DFT results

r2SCAN meta-GGA gives Sc2SCl2 (P-31m, No. 162) a net magnetic moment of 0.00 μB/atom.

r2SCAN meta-GGA gives MgHfZrN3 (C2/m) a net magnetic moment of 0.00 μB/atom.

r²SCANh gives HgTiO3 (R-3) a net magnetic moment of 0.00 μB/atom.

HSE06 hybrid DFT predicts that Na2Ga3N3H2 (R3m) has a net magnetic moment of 0.00 μB/atom.

r2SCAN meta-GGA predicts that nickel dioxide (P42/mnm, No. 136) has a net magnetic moment of 0.13 μB/atom.

r²SCAN+D4 predicts that AsP (R3m) has a net magnetic moment of 0.00 μB/atom.

r²SCAN+rVV10 gives MgAlAsSe (Pmn21) a net magnetic moment of 0.00 μB/atom.

r2SCAN meta-GGA predicts that yttrium oxyorthogermanate (C2/m, No. 12) has a net magnetic moment of 0.00 μB/atom.

r²SCAN+rVV10 gives AcTa2O6 (P4/mmm, No. 123) a net magnetic moment of 0.00 μB/atom.

r2SCAN meta-GGA gives Hf3NiO (Cmcm) a net magnetic moment of 0.00 μB/atom.

r2SCAN meta-GGA gives Fe6Al8Si3Te8 (P2/c, No. 13) a net magnetic moment of 0.00 μB/atom.

r²SCAN+rVV10 gives Ag6GeO4(SO4) (I41/amd, No. 141) a net magnetic moment of 0.00 μB/atom.

r2SCAN meta-GGA predicts that Fe3Pt (Fm-3m, No. 225) has a net magnetic moment of 2.35 μB/atom. In experiments on Fe3Pt (Cu3Au (L1_2) type, ordered, Pm-3m), the saturation moment per atom is 2.2 μB (extrapolated to 0 K, magnetization).

r2SCAN meta-GGA gives hexagonal lanthanum(III) oxide a net magnetic moment of 0.00 μB/atom.

r2SCAN meta-GGA predicts that HgGaAsCl2 (Fddd, No. 70) has a net magnetic moment of 0.00 μB/atom.

r2SCAN meta-GGA gives Zn2SnSiN4 (Pc, No. 7) a net magnetic moment of 0.00 μB/atom.

r²SCAN+U predicts that FeB2O4 (I-4, No. 82) has a net magnetic moment of 0.00 μB/atom.

r2SCAN meta-GGA predicts that Sc3S4 (C2/m, No. 12) has a net magnetic moment of 0.00 μB/atom.

r²SCAN+rVV10 predicts that Cs2TiTe3 (Cmcm, No. 63) has a net magnetic moment of 0.00 μB/atom.

r²SCAN+rVV10 gives CuAu-I ordered InGaAs2 (P-4m2) a net magnetic moment of 0.00 μB/atom.

r2SCAN meta-GGA gives AuGe (Pmma, No. 51) a net magnetic moment of 0.00 μB/atom.

r2SCAN meta-GGA predicts that Pb2Pt3O8 (R-3m, No. 166) has a net magnetic moment of 0.00 μB/atom.

r2SCAN meta-GGA gives AlNb3O6 (P6322, No. 182) a net magnetic moment of 0.00 μB/atom.

HSE06 hybrid DFT gives Mg4ZrN4 (Cmcm, No. 63) a net magnetic moment of 0.00 μB/atom.